Calculated properties

## decomposition of *Ir(CH2CHCH2)3 to *Ir(CH2CHCH2)2 and *CH2CHCH2 on NH-modified Ir(111) (NH coverage 3.7 nm⁻²), lateral cell area: 1.61 nm²
harmonic transition-state theory on r2SCAN+rVV10//rev-vdW-DF2 results
remark: the same calculation in rev-vdW-DF2 missed its lab check on clean surfaces' barriers; the layer rearranges into a lower form than its reference; counts from the reactant's rearranged layer; the top may be too high, as its layer is in a higher form than the reactant's; the search may have missed a lower arrangement of the layer; DFT didn't follow the whole path; the saddle is mainly another motion than the bond's breaking; may be too fast, as any rise to the separated fragments isn't counted
base-10 logarithm of the forward reaction rate constant in s⁻¹ at 200 °C: 4.2
base-10 logarithm of the forward reaction rate constant in s⁻¹ at 300 °C: 5.8
base-10 logarithm of the forward reaction rate constant in s⁻¹ at 400 °C: 7.0

## wurtzite GaN, pair made of the N vacancy and a Mn-on-Ga substitution (VN–MnGa), charge 0, spin 5/2, about Cs symmetry, nucleus: Ga with 4 N at 1.92 to 1.96 Å, 3.18 Å from the atom with the most spin, mean of 2 alike
PBEsol on HSE06 geometries results
⁶⁹Ga quadrupole coupling constant: -5.79 MHz
atomic spin population (Voronoi partitioning): 0.010 electrons

## rutile GeO2, Ir-on-Ge substitution (IrGe), lowest-energy structure taken separately for each charge
DD-r2SCAN results
remark: the supercell may bias an open shell's anisotropy; not checked against measurements
P_min (q = +1, EF at VBM), lowest principal value of the elastic dipole tensor Pij (P > 0 for expansion): 5.7 eV
P2 (principal elastic dipole components ordered P1 ≤ P2 ≤ P3, positive = expansive), q = +1, EF = E_VBM: 6.5 eV
highest principal component of the elastic dipole tensor, P_max (charge state +1, Fermi level at the valence band maximum, positive for expansion of the host): 13.9 eV

## a 3-atom Re cluster on bare TiC(100), lowest form found, unreacted with the surface
r2SCAN+rVV10 results
remark: this method missed its lab check
energy gain per atom on clustering of isolated adatoms (positive if clustering is favorable): 0.75 eV
energy required to detach a single atom from the cluster onto the bare surface as an isolated adatom: 1.61 eV
ΔE per atom relative to bulk metal: 2.58 eV
E_bind per atom, free-atom reference (positive = stable): 5.38 eV

## hydrogenated silicon-rich silicon nitride (SRN, a-SiN:H, H atomic fraction 13%) represented by Si52N56H16, reaction Si-Si + NH3 → Si-NH2 + H-Si of one molecule with one Si-Si bond, at one 2.37 Å bond picked for a low product, with the attacked Si bonded to 3 N and 1 Si, and the leaving Si to 3 N and 1 Si at angles of 98°, 98° and 117° to the bond, with the molecule beside it, before it reacts
r2SCAN+rVV10 results
remark: the glass is a bond-switching model; other bonds change too
interatomic distance between the attacked and leaving silicon atoms: 2.37 Å
Si(attacked)–N(molecule) distance: 2.75 Å
N–H distance (N from the molecule, H the transferred atom): 1.03 Å
distance of the transferred hydrogen atom from the leaving silicon atom: 3.58 Å

## clean palladium (111) surface, ordered monolayer of the thiol C8H18S (R-SH → RS* + ½ H2, R = octyl), coverage 4.36 molecules nm⁻², 2 per surface cell
BEEF-vdW on rev-vdW-DF2 geometries results
remark: this kind of calculation missed its lab check; r2SCAN+rVV10's magnetism here may be an artefact; such changes were mostly too negative
work function change upon coating: -1.48 eV

## vacancy-compensated Be-doped Pca2₁ ZrO2, Be on 3.12% of cation sites and vacancies on 1.56% of O sites, ε = +2% (biaxial), (111) film, Zr31BeO63 SQS supercell, uniform P reversal, spacer and polar layers trading places
r2SCAN+rVV10 results
anion switching displacement relative to the cations (mean): 0.431 Å
path-averaged effective charge of an anion: -2.02 e

## bare Rh(111) surface, C atom (in C2H5; bonded to 3 H and C; one of 2 alike) of the adsorbed product of the step ZnEt* → Zn* + Et* (earlier: ZnEt2 dissociates at its bond to Et), surface coverage 1.01 nm⁻²
RPBE ΔSCF on r2SCAN+rVV10 geometries results
remark: not checked against measurements; the product may have lower forms
ΔBE (C 1s, adsorbate-free surface WF added) vs. C bonded to 3 H and C in DEZn gas: -1.47 eV

## non-crystalline In–Ga–Zn oxide with [In]:[Ga]:[Zn] = 1:1:4, Zn atom (neighbours O at 1.91, 1.93 and 2.00 Å; H at 1.75 Å; nearest metal Zn at 2.82 Å; 1.75 Å from the defect) at an O vacancy holding one H (charge -1; as H on metal; the missing O was bonded to 1 In and 3 Zn; nearest metals Zn at 1.7 Å, Zn at 1.9 Å, Zn at 2.0 Å, In at 2.4 Å and Zn at 3.6 Å)
r²SCAN results
remark: such values missed their lab check; a learned potential made the glass; it may ionize in a larger cell; metals trap two of the electrons, and in HSE06 such forms are almost never as stable as charge +1; includes a lasting rearrangement of the glass
⁶⁷Zn NMR quadrupolar coupling parameter C_Q: -25.8 MHz
EFG tensor asymmetry: 0.65

## gaseous WCp2, name: bis(cyclopentadienyl)tungsten
G0W0@ωB97X-D3(BJ)//ωB97X-D3(BJ) results
remark: not checked against measurements
binding energy of the occupied level numbered 1 from the HOMO, degenerate sets counted once: 5.5 eV
binding energy of the occupied level numbered 2 from the HOMO, degenerate sets counted once: 6.3 eV
binding energy of the occupied level numbered 3 from the HOMO, degenerate sets counted once: 6.5 eV
binding energy of the occupied level numbered 4 from the HOMO, degenerate sets counted once: 6.6 eV
binding energy of the occupied level numbered 5 from the HOMO, degenerate sets counted once: 8.7 eV
binding energy of the occupied level numbered 6 from the HOMO, degenerate sets counted once: 8.8 eV

## H at an interstitial site in amorphous In-Mg oxide (In:Mg = 5:1 at. ratio), number of atoms: 145, sample index: 6, Fermi level: CBM, reference: ½H2
HSE06 results
remark: a learned potential made the glass; not checked against measurements; the trap may ionise in a larger cell; includes a lasting rearrangement of the glass
formation energy E_f at the most favorable site for OH with two neighboring trapped electrons at charge -1: 0.40 eV

## zircon-type HfO4Si, Cu-on-Hf substitution (CuHf), charge -1, spin 1, about C2v symmetry, nucleus: O with 1 Si at 1.63 Å, 1 Cu at 2.00 Å and 1 Hf at 2.14 Å, 2.0 Å from the atom with the most spin, mean of 2 alike
DD-PBE0 on HSE06 geometries results
¹⁷O A_iso: -30.6 MHz
axial component of the ¹⁷O hyperfine tensor, (A∥ − A_iso)/2: -21.1 MHz
nuclear quadrupole coupling constant of ¹⁷O: 5.55 MHz
atomic spin population (Voronoi partitioning): 0.237 electrons

## the reaction Cu(hfac)(vtms)(g) + 2 Al(CH3)3(g) + 2 H2(g) → CuAl(s) + Al(hfac)(CH3)2(g) + vtms(g) + 4 CH4(g), hfac: hexafluoroacetylacetonate, vtms: vinyltrimethylsilane, SiC5H12
ωB97M-V with measured sublimation enthalpies and rev-vdW-DF2's formation energy of the solid results
remark: this method missed its lab check
reaction enthalpy at 298 K: -4.75 eV

## Sn substituting for Ru at the Σ3 (111)[1-10] symmetric tilt grain boundary in CsCl-type RuAl, solute coverage of 1.62 nm⁻²
PBEsol + Landauer transport results
remark: the same calculation in r2SCAN missed its lab check on pure metals' clean boundaries; the solute hardly binds there; the solute's site lies off the boundary plane; may not be converged
excess specific resistance relative to the clean boundary: 0.19 fΩ m²
RA product: 1.68 fΩ m²
mean reflection coefficient for electrons: 70.0 %
Landauer conductance divided by cross-sectional area: 0.4157 ×10¹⁵ S/m²

## Pca2₁ HfO2 with Y on 12.5% and W on 6.25% of the cation sites, stress-free cell, one SQS of composition Hf26Y4W2O64, uniform +P to -P reversal, polar ↔ spacer layers
r2SCAN+rVV10 results
remark: another path to the same state is lower
average volume per cation in the transition-state structure: 35.92 Å3
theoretical VBM–CBM gap (at the transition state): 3.07 eV

## pristine Mo(110), band of the symmetric Mo-N stretch of NH bonded to three Mo (one mode per cell) at the reacting site after the step NH2* → NH* + H* (earlier: NH2 is adsorbed alone), A_cell = 1.1 nm²
PBEsol results
remark: such values missed their lab check in r2SCAN+rVV10; the product may have lower forms
harmonic frequency: 566 cm^-1

## the reaction Ti(CH3CH(CH3)O)4* → Ti(CH3CH(CH3)O)3* + CH3CH(CH3)O* on Si-terminated C54-TiSi2(111) precovered with 7.7 CH3 per nm², 1.82 nm² cell
harmonic transition-state theory on rev-vdW-DF2 results
remark: this method missed its lab check on clean surfaces' barriers; the surface itself rearranges; the layer rearranges into a higher form than its reference, and a lower one may exist; a lower path, on which other bonds change too, may exist; may be too fast, as any rise to the separated fragments isn't counted
log10 of the reactive sticking probability at 300 °C, assuming no blocking by the layer: -28.0

## pristine am-Al2O3 surface, surface Al atom (bonded to 5 O; 2.4 Å below the adsorbate-free surface's top heavy atom) beside intact adsorbed ZnEt2, surface coverage 0.90 nm⁻²
HSE06 ΔSCF on r2SCAN+rVV10 geometries results
remark: its lab check passed, but had no case like this; one small patch, and a learned potential made the glass; its calibration, in a metal, may not carry over; at best metastable, as a reacted form is lower; a bond of the surface opens
Al 2p3/2 core-level binding energy (CLBE, from the surface's pre-adsorption vacuum level, aligned to one measured peak): 80.49 eV

## gas-phase ligand exchange Mo(CH2CHCH2)Cp(CO)2 + Al(CH3)3 → Mo(CH3)Cp(CO)2 + Al(CH2CHCH2)(CH3)2
ωB97X-D3(BJ) results
length of the newly formed Al–C bond in the second product: 2.00 Å
Mayer bond index for the Al-C bond formed in the second product: 1.48
Hirshfeld charge of the aluminum atom in the second product: 0.49 e

## bare Cu(111) surface, surface Cu atom (bonded to 9 Cu, and to Mo of the adsorbate; 0.1 Å below the adsorbate-free surface's top heavy atom; Cu-Cu 2.42 to 2.58 Å, Cu-adsorbate Mo 2.39 Å) beside the adsorbed product of the step MoO2Cl2 → MoOCl2* + O*, surface coverage 1.14 nm⁻²
RPBE ΔSCF on r2SCAN+rVV10 geometries results
remark: its lab check passed, but had no case like this; not fully relaxed in its magnetic state; the product may have lower forms
Cu 2p3/2 core-level binding energy relative to EF (calibrated against one experimental peak): 933.00 eV
Cu 2p3/2 binding energy shift relative to the substrate peak: 0.19 eV

## gaseous Sc(NHMe)3, name: tris(methylamido)scandium
ωB97X-D3(BJ) results
Sc Hirshfeld charge: 0.71 e
Hirshfeld charge on each methylamido ligand: -0.24 e

## CoSi2 (Fm-3m), interstitial Re next to a vacancy of Co, in a hole beside the vacant site
r²SCAN results
Ω_rel (supercell size: 192 sites): 10.9 Å3
nearest defect atom–Si distance: 2.36 Å
distance from the Re defect atom to the center of the vacant site: 2.46 Å
Bader charge of the Re defect atom: -0.98 e

## cubic BN (F-43m) doped with Ge on 3.12% of the N sites (2.7×10²¹ cm⁻³), without spin-orbit coupling, r2SCAN cell size and shape kept as before doping, periodically spaced neutral dopants, local point group 3m
r²SCAN results
remark: not checked against measurements; another form is close in energy, and other methods may prefer it
theoretical mean energy of the lowest minority-spin Ge p level in the gap (above the valence band edge): 2.01 eV
theoretical bottom of the lowest minority-spin Ge p level in the gap (above the valence band edge): 1.77 eV
theoretical top of the lowest minority-spin Ge p level in the gap (above the valence band edge): 2.27 eV
filling of the lowest minority-spin Ge p level in the gap: 100 %
share on Ge of the lowest minority-spin Ge p level in the gap: 35 %

## HF/H3PO4 attack on the Si–O bond of Si(NH2)2(OH)–OSiH3 (SiON cluster model) in water, 3 additional explicit water molecules, 1 M preassociated etchant, associative pathway
ωB97M-V/SMD//B3LYP-D4 results
remark: this method missed its lab check
free energy of the adduct INT4 relative to the isolated reactants at 25 °C: -73.6 kJ/mol
ΔG for forming the fifth intermediate, an adduct, from the separate reactants at 25 °C: -63.8 kJ/mol
ΔG(isolated reactants → TS6) at 25 °C with the Si-O bond breaking in TS6: -40.1 kJ/mol
ΔG(separated reactants → product complex) at 25 °C: -73.6 kJ/mol

## hydroxylated wurtzite ZnO(0001) (5.6 bridging OH/nm²), C atom (in C10H14InO4; bonded to 3 H and C; one of 4 alike) of the adsorbed product of the step O-H* + In(acac)3 → O-In(acac)2* + Hacac, surface coverage 0.92 nm⁻²
r2SCAN ΔSCF on r2SCAN+rVV10 geometries results
remark: its lab check passed, but had no case like this; the slab has an unscreened polarization field; the slab's own field lowers the top's lines by roughly 0.2 eV against the substrate's; the product may have lower forms
C 1s core-level binding energy (CLBE, from the surface's pre-adsorption vacuum level, aligned to one measured peak): 289.05 eV

## pyridine adsorbed on TiN(111), with a full layer of F in the places of the next N, 1.08 intact molecules per nm²
vdW-DF2 results
remark: not checked against measurements; an idealized termination
adsorption energy E_ads (negative = exothermic): -0.40 eV

## gas-phase protolysis NbH3Cp2 + CH3OH → NbH2(CH3O)Cp2 + H2
ωB97M-V//ωB97X-D3(BJ) results
remark: this method missed its lab check on activation energies
enthalpic barrier at 298 K from infinitely separated reactants along the singlet reaction path: 149.2 kJ/mol

## monoclinic O2Zr (#14), pair made of a Ti-on-Zr substitution and a La-on-Zr substitution (TiZr–LaZr), charge -2, spin 1/2, about C1 symmetry, nucleus: Zr with 7 O at 2.06 to 2.23 Å, 3.27 Å from the atom with the most spin
PBEsol on HSE06 geometries results
atomic spin population (Voronoi partitioning): 0.000 electrons

## aqueous reaction SiF2NH(SiH2NH) (ring cluster model of silicon nitride) + H3PO4 with Si–N cleavage at SiF2-NH, 3 additional explicit water molecules, 1 M etchant, associative mechanism
LC-ωPBE-D3(BJ)/SMD//B3LYP-D4 results
remark: this method missed its lab check
free energy of the fourth transition state (forming the Si–O bond) with respect to the isolated reactants at 25 °C: -23.7 kJ/mol
free energy of the adduct INT4 relative to the isolated reactants at 25 °C: -102.8 kJ/mol
relative free energy ΔG of the Si–N bond-breaking transition state TS5 at 25 °C (separated reactants taken as zero): -87.3 kJ/mol
ΔG(separated reactants → product complex) at 25 °C: -92.9 kJ/mol

## N3Nb4 (#139), Mn interstitial defect (Mn_i)
optB86b-vdW on r2SCAN geometries results
remark: not checked against measurements
dissolution energy of Mn, referenced to bulk Mn: 3.78 eV

## gaseous GeMe3(NHtBu), name: (tert-butylamino)trimethylgermane
binary-encounter-Bethe (BEB) theory on G0W0 levels//ωB97X-D3(BJ) results
remark: not checked against measurements
⟨σ_ion v⟩ for Maxwellian electrons at kT_e = 2 eV: 6.9e-16 m³/s
⟨σ_ion v⟩ for Maxwellian electrons at kT_e = 3 eV: 5.6e-15 m³/s
⟨σ_ion v⟩ for Maxwellian electrons at kT_e = 5 eV: 3.7e-14 m³/s
⟨σ_ion v⟩ for Maxwellian electrons at kT_e = 10 eV: 2e-13 m³/s

## WCl5 on the hydroxylated (111) surface of cubic bixbyite In2O3, 3.4 bridging OH nm⁻², 0.56 intact molecules per nm²
r2SCAN+rVV10 in VASP results
remark: not checked against measurements; the gap nearly closes, so it's sensitive to the cell and method; a bond of the surface opens
adsorption energy E_ads (negative = exothermic): -3.72 eV